compound, system, theory, remark, segregation energy from the fifth atomic layer to a threefold top-layer site (negative if favourable) [eV], "seg. energy (5th → 3rd atomic plane, negative if the 3rd is preferred) [eV]"
clean InN(0001)-2×2 with In adatoms, "neutral Zn atom on In's site, 1.30 nm² cell", RPBE//r²SCAN+rVV10, "r2SCAN+rVV10 missed its lab check; its electronic state is in doubt; the polar slab has an unscreened field; the reference's carrier lies at the surface, so it depends on that one's depth", -0.85, -0.28